{"formula": "cubic LaAlO3", "sg": "Pm-3m", "case": "+2% uniaxial strain along [001]", "expt.": "unstrained LaAlO3 (pseudocubic perovskite, R-3c): density = 6.51 g/cm³ (single crystal, 298 K)", "xc": "DFT-PBE", "mass per unit volume [g/cm^3]": 6.359, "⟨dNN⟩ [Å]": 2.062, "minimum first-shell distance around Al [Å]": 1.895, "longest Al–neighbour distance in the first coordination sphere [Å]": 1.943, "average strain perpendicular to the loading direction [%]": -0.526}
{"formula": "InGa2PAs2", "sg": "P3m1, #156", "xc": "PBE+D3", "formation enthalpy [eV/atom]": -0.32}
{"formula": "ordered ZnSe0.5Te0.5", "sg": "Pm, #6", "case": "Pm order with 56% unlike pairs", "xc": "DFT-PBEsol", "lattice parameter along the a axis [Å]": 7.147, "unit cell dimension b [Å]": 4.141, "cell parameter along the c axis [Å]": 10.11, "mass per unit volume [g/cm^3]": 5.619, "⟨dNN⟩ [Å]": 2.486, "angle between the a and c axes of the conventional cell [°]": 90.22}
{"formula": "V2HF", "sg": "P-4m2, #115", "xc": "DFT-PBE", "formation enthalpy [eV/atom]": -0.58}
{"formula": "ZrTi3O8", "sg": "P-4m2", "case": "at 8 GPa", "xc": "rigid-ion Morse (force field)", "volume [Å^3/atom]": 11.7}
{"formula": "ordered Ta0.25Nb0.75S2", "sg": "P2/m, #10", "case": "+1.5% biaxial strain in the (001) plane", "xc": "MACE-MPA-0 (machine-learned potential)", "remark": "doubtful: it relaxed to a cell whose proportions differ from the given one's by over 8%", "strain-induced change in total energy [meV atom⁻¹]": 3.191, "mean in-plane stress (negative in compression) [GPa]": 1.634}
{"formula": "Fe2Ni", "sg": "I4/mmm, #139", "case": "at 1.5 GPa", "xc": "WC", "volume [Å^3/atom]": 10.9}
{"formula": "InBPSb", "sg": "R3m, #160", "case": "at 3 GPa", "xc": "DFT-PBEsol", "bulk elastic modulus [GPa]": 90}
{"formula": "2H-Si0.5Ge0.5", "case": "-3% uniaxial strain along [11-20]", "xc": "DFT-PBE", "volume [Å^3/atom]": 21.4}
{"formula": "tetragonal PbTiO3", "sg": "P4mm, #99", "case": "+1% biaxial strain in the (001) plane", "xc": "revTPSS", "orientationally averaged effective hole mass (harmonic average) [m0]": 0.469}
{"formula": "MgZnGaAl3O8", "sg": "R3m, #160", "case": "+1.6% biaxial strain in the (0001) plane", "xc": "DFT-PBEsol", "perpendicular strain ε⊥ along the (0001) normal [%]": -0.891}
{"formula": "SnMoS4", "sg": "P3m1, #156", "xc": "AM05", "N(E) within ~0.2 eV of EF [states/eV per atom]": 0.225}
{"formula": "TaWAl6", "sg": "P4/mmm", "xc": "DFT (LDA)", "volume [Å^3/atom]": 15.0}
{"formula": "MnFe2Pt3Ni6", "sg": "Pmm2", "case": "+1.2% biaxial strain in the (100) plane", "xc": "DFT-PBEsol", "volume [Å^3/atom]": 12.1}
{"formula": "Al3PSb2", "sg": "Imm2, #44", "xc": "DFT (LDA)", "modulus of rigidity (Hill average) [GPa]": 36.91, "VRH-averaged elastic modulus E [GPa]": 93.12, "Poisson's ratio from the Hill-averaged bulk and shear moduli": 0.262, "calculated Vickers hardness (empirical relation) [GPa]": 5.574, "isotropic aggregate VP [km/s]": 5.417}
{"formula": "Cd2Bi", "sg": "P6_3/mmc, #194", "case": "at 3 GPa", "xc": "DFT-PBE", "volume [Å^3/atom]": 25.5}
{"formula": "GeSi3", "sg": "R3m", "case": "+2.4% biaxial strain in the (0001) plane", "xc": "GW (G0W0 from PBE)", "calculated electronic band gap [eV]": 0.85}
{"formula": "Al4TeSeS2", "sg": "P3m1, #156", "case": "+0.75% uniaxial strain along [1-100]", "xc": "HSE06+D3(BJ)", "calculated lowest direct bandgap [eV]": 1.866}
{"formula": "CsCdCl3", "sg": "Pm-3m, #221", "case": "on the lattice of CsCdBr3", "xc": "SevenNet-0 (machine-learned potential)", "bulk elastic modulus [GPa]": 13}
{"formula": "YAl2N3", "sg": "P-3m1", "xc": "DFT-HSE06", "calculated electronic band gap [eV]": 1.69}
{"formula": "MnFe3Co4", "sg": "Cm, #8", "case": "+2.4% biaxial strain in the (001) plane, other dimensions held", "xc": "DFT-PBEsol", "calculated electronic band gap [eV]": 0.00}
{"formula": "Ir7Ni", "sg": "C2/m", "xc": "DFT-PBEsol", "N(E) within ~0.2 eV of EF [states/eV per atom]": 1.090}
{"formula": "RuCoNiSi6", "sg": "Imm2", "case": "-1% biaxial strain in the (001) plane", "xc": "DFT-PBE", "calculated electronic band gap [eV]": 0.00}
{"formula": "Pb2SnTiS6", "sg": "Amm2, #38", "xc": "DFT-PBEsol", "remark": "doubtful", "orientationally averaged effective hole mass (harmonic average) [m0]": 1.441}
{"formula": "Ti2V2Si3Ge", "sg": "Pm, #6", "case": "+1.2% uniaxial strain along [100]", "xc": "DFT-r2SCAN", "N(E) within ~0.2 eV of EF [states/eV per atom]": 0.633, "strain-induced change in total energy [meV atom⁻¹]": 1.636, "applied uniaxial stress (σ > 0 for tension) [GPa]": 3.150}
{"formula": "Sr3NbTi2O9", "sg": "P4/mmm, #123", "case": "-1.5% biaxial strain in the (001) plane", "xc": "DFT-PBE", "strain-induced change in total energy [meV atom⁻¹]": 6.874, "mean in-plane stress (negative in compression) [GPa]": -5.811}
{"formula": "Sr2BiTaO6", "sg": "P4/mmm, #123", "xc": "BLYP", "formation enthalpy [eV/atom]": -2.55}
{"formula": "MgZnO2", "sg": "P-6m2", "case": "-0.5% biaxial strain in the (10-10) plane", "xc": "PET-OMAD-S (machine-learned potential)", "volume [Å^3/atom]": 11.1}
{"formula": "ordered InSe0.5S0.5", "case": "2D sheet, -1.2% biaxial strain in its plane", "xc": "HSE06@PBE", "remark": "doubtful", "electron affinity (EA) [eV]": 4.09}
{"formula": "Ni2ZnGe", "sg": "Fm-3m", "xc": "RPBE", "N(E) within ~0.2 eV of EF [states/eV per atom]": 0.588, "mean Fermi velocity ⟨vF⟩ [10⁵ m/s]": 5.263}
{"formula": "α-quartz SiO2", "sg": "P3121", "xc": "MS2", "relative total energy (P3221 phase taken as zero) [meV atom⁻¹]": 0.00}
{"formula": "Ca2SnTeO6", "sg": "C2/m, #12", "case": "+1.5% biaxial strain in the (001) plane", "xc": "DFT-PBE", "longest Sn–neighbour distance in the first coordination sphere [Å]": 2.137, "perpendicular strain ε⊥ along the (001) normal [%]": -1.310}